Computed values

* HfZrTi4Mo2C6 (Pm): HSE06 hybrid DFT volume 12 Å3/atom
* Ni8Zr (I4/mmm, tetragonal), ferromagnetic configuration: GGA-PBEsol volume 11 Å3/atom
* Zn2CuBa (R3m, rhombohedral): vdW-DF-C09 volume 22 Å3/atom
* Li2HfZr3N6 (Cm), at 2 GPa: GGA-PBEsol volume 11 Å3/atom